r2SCAN meta-GGA run on reduced-density amorphous InGaZnO4 (ρ = 4.75 g cm⁻³), O atom (bonded to 1 In, 1 Ga and 1 Zn; 2.27 Å from the defect) at an O vacancy holding one H (charge -1; as H on metal; the missing O was bonded to 1 In, 1 Ga and 2 Zn; nearest metals Zn at 1.7 Å, Ga at 2.0 Å, Zn at 2.3 Å, In at 2.5 Å and Zn at 3.2 Å) (remark: not checked against measurements; a learned potential made the glass; it may ionize in a larger cell; metals trap two of the electrons, and in HSE06 such forms are almost never as stable as charge +1; without the cell's charged background, about 0.2 eV higher per unit of positive charge; with the core hole its sign may differ) finished: initial-state O 1s binding-energy shift (relative to its element's mean in the defect-free film) = -0.30 eV, initial-state O 1s binding-energy shift (relative to the same atom without the defect) = -0.15 eV